Compound	Space group	Case	Functional	Remark	Result
180°-twisted (antiparallel) ZrSe2 bilayer whose stacking slides from AbC AcB to AbC BaC	-	under a vertical pressure of 4 GPa, sites lettered from the bottom, anions in capitals	optB86b-vdW	not checked against measurements; sensitive to the choice of valence shells	sliding energy barrier 36.45 meV per unit cell; area-normalized sliding barrier 2.972 meV/Å²; interlayer shear strength 684 MPa
HBr on a Ge(100)-(2×1) slab whose dimers each hold one OH and one H, with all OH on the same side of the row	-	coverage 0.78 per nm², intact	r2SCAN+rVV10	not checked against measurements; at best metastable, as a reacted form is lower in r2SCAN+rVV10	E_ad (negative values indicate attraction to the surface) -0.32 eV
amorphous Si3N4 with 4.3 NH2 and 4.3 NH per nm²	-	(1,3-cyclohexadiene)(p-cymene)ruthenium adsorbed on a full inhibitor layer of acetic acid (bound by AcOH + NH2* → C2H3O2* + NH3; 4.3 per nm²), 1.16 nm² cell	rev-vdW-DF2//r2SCAN+rVV10	not checked against measurements; one patch of a glass that a learned potential made; the slab has a lower form	molecular adsorption energy (negative if bound) -0.85 eV
amorphous Ga2O3	-	H atom (of a hydroxyl; nearest O at 1.044 and 1.43 Å; its O has Ga at 1.84 Å (which has 4 O), Ga at 1.94 Å (3 O)) at interstitial H (charge -1; as a hydroxyl; nearest metals Ga at 2.5 Å, Ga at 2.6 Å, Ga at 2.6 Å, Ga at 2.7 Å and Ga at 3.0 Å)	LAK on r2SCAN geometries	such values missed their lab check, which had only other elements; a learned potential made the glass; metals trap two of the electrons, and in HSE06 such forms are almost never as stable as charge +1	²H QCC (C_Q) 0.112 MHz; quadrupole asymmetry parameter η 0.11
clean cubic TaN(100) in a distorted geometry	-	C atom (in C4F2; bonded to F and C, and to N of the surface) of reacted hexafluorobutadiene (split into C4F2 (on N and Ta) and 4 × F (on Ta)), coverage 0.65 per nm²	r2SCAN ΔSCF on r2SCAN+rVV10 geometries	its lab check passed, but had no case like this; the thin slab distorts; the surface is metastable, as it has a lower form; the slab is probably too thin, so it may be 0.4 eV off; other products may be lower	BE(C 1s) relative to the Fermi edge with single-line experimental calibration 286.68 eV
gaseous WCl3	-	-	PBE0-D3(BJ)	-	d_W-Cl (central atom-ligand bond) 2.238 Å; IAO atomic charge at the W center 0.95 e; Bader partial charge on the W centre 1.61 e
alpha-Al2O3	R-3c	Ge on Al's site next to interstitial H, charge -1, spin 1/2, about C3 symmetry, nucleus: Al with 6 O at 1.90 to 1.93 Å, 2.99 Å from the atom with the most spin	DD-PBE0 on HSE06 geometries	-	quadrupole coupling constant C_Q(²⁷Al) 1.52 MHz; spin-up minus spin-down electron count in the atom's Voronoi cell -0.002 electrons
defective BaTiO3 in the perovskite structure with 1 O vacancy and 1 Ti-site Ca per 8 f.u.	-	lowest arrangement found, stress-free, space group P1, pseudocubic axes a ≤ b ≤ c	PBEsol	not checked against measurements; a lower form of the perovskite cell exists; functionals give different space groups; includes local shifts around the defects	polar displacement parallel to a averaged over titanium sites 0.011 Å; average b-axis polar displacement of titanium atoms 0.065 Å; average polar shift of Ti in the c direction 0.060 Å
gas-phase reaction GaEtCl2 → GaHCl2 + C2H4	-	-	r2SCAN-D4//PBE0-D3(BJ)	the same calculation in ωB97M-V missed its lab check	one-step enthalpic barrier at 298 K 185.0 kJ/mol
Ta_Al substitution at the Σ5 (210)[001] STGB in Cu3Au-type Al3Sc	-	2.68 solute atoms per nm²	PBEsol + Landauer transport	the same calculation in r2SCAN missed its lab check on pure metals' clean boundaries; may not be converged	ΔRA relative to the clean boundary 1.17 fΩ m²; AR 2.65 fΩ m²; ⟨R⟩, average electron reflection probability 60.6 %; area-normalized Landauer conductance 0.2282 ×10¹⁵ S/m²
amorphous indium-gallium oxide (1:1 In:Ga)	-	O atom (bonded to 2 In and 1 Ga at 1.83 to 2.12 Å), defect-free, quenched sample 1	HSE06 on r2SCAN geometries	such values missed their lab check; a learned potential made the glass	electric quadrupole coupling constant C_Q of the O-17 nucleus 6.27 MHz
W	Im-3m	in shear on (001) along [100], other stresses relaxed	r²SCAN	-	G (small strain) 158 GPa
α-cristobalite SiO2(101) slab terminated by 4.9 single Si–OH groups per nm² of surface	-	etch step (*O)Si(CH3)3 + HF(g) → *OH + SiF(CH3)3(g) (HF breaking the last Si-O back bond), 1.63 nm² cell	transition-state theory on HSE06-D3(BJ)//r2SCAN+rVV10 with a CCSD(T) cluster correction	r2SCAN+rVV10 missed its lab check on barriers; a lower path may exist	log base 10 of the number of barrier crossings per second per open site from the gas at 25 °C and 1 Torr -15.2; log base 10 of the number of barrier crossings per second per open site from the gas at 250 °C and 1 Torr -7.8; log base 10 of the number of barrier crossings per second per open site from the gas at 600 °C and 1 Torr -3.7; log10 of the rate constant in s⁻¹ for passage from the adsorbed state through the TS at 25 °C -13.6; log10 of the rate constant in s⁻¹ for passage from the adsorbed state through the TS at 250 °C -2.2; log10 of the rate constant in s⁻¹ for passage from the adsorbed state through the TS at 600 °C 3.9
Ru(0001) with a terrace Br coverage of 1.0 nm⁻²	-	etch step *RuBr + *Br → RuBr2(g) (the Ru is an adatom, and takes Br from the terrace), 1.01 nm² cell	r2SCAN+rVV10	the open-shell product is less sure	zero-point energy correction to the reaction energy, products separated -0.04 eV
Cl-terminated Si(100)-(2×1), one Cl per dimer atom	-	etch step (*Ge)(*Si)(*SiCl)SiCl + HCl(g) → (*Ge)(*Si)SiCl2 + *SiHCl (HCl breaking the Si-Si dimer bond; Ge in place of one of the site's Si neighbours), 1.18 nm² cell	r2SCAN+rVV10	this method missed its lab check on barriers; a lower path may exist	activation energy from the adsorbed state 1.68 eV; transition state energy with respect to the separated reactants 1.53 eV; reverse activation energy 1.65 eV; E_a,overall (largest rise from any state to a later one) 1.68 eV
polar orthorhombic (Pca21) Hf0.5Zr0.5O2 with Y on 12.5% of the cation sites and Nb on 12.5% of the cation sites	-	stress-free, one quasi-random Hf12Zr12Y4Nb4O64 cell, uniform polarization reversal with the polar and spacer layers swapping roles	PBEsol	the same calculation in r2SCAN+rVV10 missed its lab check; another path to the same state is lower; real films switch at far lower fields	forward intrinsic coercive field (maximum-slope estimate from the switching path) 11.6 MV/cm; ideal coercive field from the steepest point of the switching energy profile, backward 12.8 MV/cm
substrate-free Hf0.5Zr0.5O2 film 6 cation layers thick, cut parallel to the (001) plane of the monoclinic P21/c crystal	-	Hf and Zr in alternate planes, at +1.5% biaxial strain, bare	r2SCAN+rVV10	the same calculation in HSE06 missed its lab check; the k-mesh can miss a band edge	ionization energy (IE) from the bulk VBM to the higher of the two faces' vacuum levels 7.62 eV; depth of the bulk valence band maximum below the lower of the two surface vacuum levels 7.54 eV
the reaction CH2C(CH)NCH* → CHC(CH)NCH* + H* on Si-terminated CoSi2(111)	-	-	harmonic transition-state theory on optB88-vdW//rev-vdW-DF2	the same calculation in rev-vdW-DF2 missed its lab check on barriers	lg(k_fwd/s⁻¹) at 200 °C 4.2; lg(k_fwd/s⁻¹) at 300 °C 5.8; lg(k_fwd/s⁻¹) at 400 °C 6.9; log10 of the reverse rate coefficient in s⁻¹ per surface site at 300 °C, for unit coverages of the reacting species 8.4
amorphous oxide with a metal composition of In:Ga:Zn = 2:1:2	-	O atom (bonded to 2 In and 2 Zn; 2.77 Å from the defect) at interstitial H (charge -1; as a hydroxyl; nearest metals Zn at 2.4 Å, Zn at 2.4 Å, Zn at 2.6 Å, In at 2.9 Å and In at 3.0 Å)	HSE06 on r2SCAN geometries	such values missed their lab check; a learned potential made the glass; it may ionize in a larger cell; metals trap two of the electrons, and in HSE06 such forms are almost never as stable as charge +1; includes a lasting rearrangement of the glass	electric quadrupole coupling constant C_Q of the O-17 nucleus 2.53 MHz
amorphous indium-zinc oxide (1:1 In:Zn)	-	Zn atom (bonded to 4 O at 1.94 to 2.09 Å) (the lower in coupling of 2 such), defect-free, quenched sample 1	r2SCAN with semicore states	such values missed their lab check; a learned potential made the glass	⁶⁷Zn quadrupole coupling constant (C_Q) 16.1 MHz
gaseous GaMe2(iPr)	-	name: isopropyldimethylgallium	CCSD(T)//ωB97X-D3(BJ)	-	vertical ionization energy 8.83 eV
scission of surface-bound Rh(CH3)(PF3)2 into surface-bound Rh(PF3)2 and CH3 on Rh(211)	-	-	RPBE//rev-vdW-DF2	this method puts whole depositions too far uphill	ΔE_rxn (species adsorbed separately) -1.03 eV
orthorhombic Bi2Pt	-	r2SCAN structure, axes a < b < c	HSE06 + Boltzmann transport with a constant mean free path	the same calculation in r2SCAN missed its lab check; without dispersion, so weakly bound layers or chains may lie too far apart	n_H(295 K) from the magnitude of the mean Hall coefficient 0.803 ×10²² cm⁻³; Hall mobility per nm of mean free path at 295 K 1.83 cm²/Vs
nickel silicide (Ni2Si)	Pnma	Ni-site Cu, the 4c Ni site whose nearest neighbor is Si at 2.32 Å	RPBE + defect scattering theory	not checked against measurements	isotropic average of the dilute-limit defect resistivity per at.% 3.10 μΩ cm per at.%